DFT results

| crystal | symmetry | system | functional | remark | Δω_harm (²⁴Mg → ²⁶Mg at the defect Mg) [1/cm] |
|---|---|---|---|---|---|
| 4H-SiC | P63mc | Mg on Si's site next to interstitial F, 4H polytype, charge +1, C1 but nearly Cs symmetry, local vibrational mode: the 3rd highest of 5, mostly of atoms other than the defect's F and Mg, in a phonon gap | DFT-r2SCAN | its lab check passed, but had no case like this; the ground state's spin is unsure | -1.1 |